DFT results

[r2SCAN] La₂NiScS₅ (space group Cmc2₁): heat of formation = -2.05 eV/atom
[r2SCAN] BaAu2O2 (space group I41/amd): heat of formation = -1.27 eV/atom
[r2SCAN] Ce₄PaS₁₀ (space group I4/m): heat of formation = -2.06 eV/atom
[r2SCAN] Y₂IrPd (space group P4/mmm): heat of formation = -0.90 eV/atom
[r2SCAN] Sc8Zr4In (space group C2/m): heat of formation = -0.03 eV/atom
[r2SCAN] LaNiPdSb₂ (space group P4/nmm): heat of formation = -0.88 eV/atom
[r2SCAN] CuScOS (space group P4/nmm): heat of formation = -2.09 eV/atom
[r2SCAN] Ba2GeSi2 (space group C2/m): heat of formation = -0.46 eV/atom
[r2SCAN] La₈Ge₅As (space group I4̄): heat of formation = -1.07 eV/atom
[r2SCAN] Pd₂Au₁₃ (space group P1̄): heat of formation = -0.05 eV/atom
[r2SCAN] HfNiRhPd (space group Pmmm): heat of formation = -0.70 eV/atom
[r2SCAN+rVV10] C₇H₄N₃OTl (space group P2₁/c): heat of formation = 0.07 eV/atom